When orthorhombic Sn$_{2}$CuAg$_{5}$ (Pmm2) is calculated with PET-OMat-S (machine-learned potential), the softest optical mode frequency at q = 0 (negative if unstable) is 30.98 cm^-1.
When trigonal elemental selenium (P3$_{1}$21) is calculated with r2SCAN+D3(BJ) (remark: doubtful: it relaxed to a cell whose proportions differ from the given one's by over 8%), the softest optical mode frequency at q = 0 (negative if unstable) is 107.8 cm^-1.
When Al2AsSb (P3m1) (+4.5% uniaxial strain along [1-100]) is calculated with PBE, the softest optical mode frequency at q = 0 (negative if unstable) is 52.42 cm^-1.
When tetragonal AuCoV$_{2}$ (P4/mmm) is calculated with MACE-MPA-0 (machine-learned potential), the softest optical mode frequency at q = 0 (negative if unstable) is 98.28 cm^-1.
We ran PET-OMAD-S+D3(BJ) (machine-learned potential) on Hf3Ge3N8 (P-6) and found that its softest optical mode frequency at q = 0 (negative if unstable) is 49.59 cm^-1.
We ran MACE-MPA-0 (machine-learned potential) on monoclinic Zn$_{3}$N$_{2}$O$_{8}$ (P2$_{1}$/c) and found that its softest optical mode frequency at q = 0 (negative if unstable) is 10.99 cm^-1.
When rhombohedral tetraaluminium tricarbide (-1.5% equibiaxial strain in (0001)) is calculated with PBEsol, the softest optical mode frequency at q = 0 (negative if unstable) is 165.6 cm^-1, the ε$_{∞}$ (isotropic average) is 8.002 and the n$_{∞}$ (orientational average) is 2.829. When unstrained Al4C3 (hexagonal, R-3m) is measured, the refractive index is 2.7 (at 589 nm).
When hexagonal indium(II) sulfide (P6$_{3}$/mmc) is calculated with MACE-MPA-0+D3(BJ) (machine-learned potential), the softest optical mode frequency at q = 0 (negative if unstable) is 27.04 cm^-1.
When tetragonal SnTiPb$_{2}$O$_{6}$ (P4/mmm) is calculated with PBE, the softest optical mode frequency at q = 0 (negative if unstable) is -204.6 cm^-1.
We ran MACE-MPA-0 (machine-learned potential) on tetragonal Co$_{2}$Ir (I4/mcm) and found that its softest optical mode frequency at q = 0 (negative if unstable) is -77.71 cm^-1.
We ran PBE on half-Heusler HfPtGe (F-43m) and found that its softest optical mode frequency at q = 0 (negative if unstable) is 164.4 cm^-1 and its double refraction (n$_{e}$ − n$_{o}$) is 0.000.
When LaAlPAs (P3m1) (on the lattice of InAlPAs) is calculated with LDA, the softest optical mode frequency at q = 0 (negative if unstable) is -42.91 cm^-1.
We ran PET-OMAD-S (machine-learned potential) on monoclinic Pb$_{3}$Ge$_{7}$C$_{2}$ (Cm) and found that its softest optical mode frequency at q = 0 (negative if unstable) is 11.62 cm^-1.
We ran r²SCAN on D019 yttrium trialuminide (-3.6% equibiaxial strain in (0001)) and found that its softest optical mode frequency at q = 0 (negative if unstable) is 145.6 cm^-1.
When cubic Mg$_{3}$Cu$_{3}$P$_{4}$ (P-43m) is calculated with PET-OMAD-S (machine-learned potential), the softest optical mode frequency at q = 0 (negative if unstable) is -35.89 cm^-1.
When monoclinic CdBa$_{2}$O$_{3}$ (C2/c) is calculated with MACE-MPA-0 (machine-learned potential), the softest optical mode frequency at q = 0 (negative if unstable) is 44.12 cm^-1.
When rock-salt MgS (Fm-3m) (-1.5% uniaxial strain along [001]) is calculated with PBEsol, the softest optical mode frequency at q = 0 (negative if unstable) is 234.2 cm^-1, the ε$_{∞}$ (isotropic average) is 5.479, the n$_{∞}$ (orientational average) is 2.341 and the double refraction (n$_{e}$ − n$_{o}$) is -0.013. As measured, unstrained MgS (Fm-3m) has a refractive index of 2.271 (at 589 nm, 298 K). As measured, unstrained MgS (rock salt, Fm-3m) has an electronic permittivity of 5.1.
When tetragonal lead(II) titanate (uniaxial strain ε = -1.5% along [001]) is calculated with PBE, the softest optical mode frequency at q = 0 (negative if unstable) is 95.65 cm^-1, the ε$_{∞}$ (isotropic average) is 6.228, the n$_{∞}$ (orientational average) is 2.496 and the double refraction (n$_{e}$ − n$_{o}$) is -0.074. In experiments on unstrained PbTiO3 (P4mm), the electronic permittivity is 6.25. In experiments on unstrained PbTiO3 (tetragonal, P4mm), the refractive index is 2.75 (at 589 nm).
We ran PBEsol on Al2CTe (R3m) (+3% shear strain between [1-100] and [0001]) and found that its softest optical mode frequency at q = 0 (negative if unstable) is 106.6 cm^-1.
We ran SevenNet-l3i5+D3(BJ) (machine-learned potential) on trigonal AlInCu$_{2}$O$_{4}$ (P-3m1) (keeping the Cu$_{2}$GaAlO$_{4}$ lattice) and found that its softest optical mode frequency at q = 0 (negative if unstable) is 21.65 cm^-1.
We ran PBEsol on trigonal zinc silicon nitride (P3m1) and found that its softest optical mode frequency at q = 0 (negative if unstable) is 162.0 cm^-1.
We ran PBE+D3(BJ) on Al4SeS3 (P3m1) and found that its softest optical mode frequency at q = 0 (negative if unstable) is 26.25 cm^-1, its ε$_{∞}$ (isotropic average) is 6.179, its n$_{∞}$ (orientational average) is 2.486 and its double refraction (n$_{e}$ − n$_{o}$) is -0.340.
When HfZrO4 (C2/m) (on the lattice of HfTiO4) is calculated with SevenNet-0 (machine-learned potential), the softest optical mode frequency at q = 0 (negative if unstable) is -87.03 cm^-1.
When GaB2As3 (Imm2) (-0.5% biaxial strain in the (001) plane) is calculated with PET-OMat-S (machine-learned potential), the softest optical mode frequency at q = 0 (negative if unstable) is 103.6 cm^-1.